Simulation summary

compound, system, theory, remark, magnetic moment of the Co solute [Bohr magnetons]
cobalt on the Ru sublattice at the Σ3 (111)[1-10] symmetric tilt grain boundary in RuAl with the CsCl structure, 1.62 solute atoms per nm², DFT-PBEsol, the functionals differ on the solute's moment, 0.00
hcp Ru (10-12)[1-210] symmetrical tilt grain boundary containing Co, "substituting for Ru, 2.92 solute atoms per nm²", DFT (LDA), the functionals differ on the solute's moment, 0.00
Co-doped Σ13 (320)[001] symmetric tilt GB in fcc Cu, "substituting for Cu, 4.34 solute atoms per nm²", DFT-PBEsol, the solute's site lies off the boundary plane, 1.56
cobalt on the Al sublattice at the Σ3 (112)[1-10] symmetric tilt grain boundary in NiAl with the CsCl structure, 1.24 solute atoms per nm², DFT (LDA), -, 1.06
Co substituting for Si at the (011) twin boundary in C54 TiSi2, "0.88 solute atoms per nm², with a the shortest axis and c the longest", DFT-PBEsol, the functionals differ on the solute's moment, 0.38
Co solute at the Σ9 (114)[1-10] STGB in bcc W, "substituting for W, 1.17 solute atoms per nm²", DFT-PBEsol, the functionals differ on the solute's moment, 0.00
Co solute at the Rh Σ5(310)[001] STGB (fcc), "substituting for Rh, 1.09 solute atoms per nm²", DFT-PBEsol, -, 1.60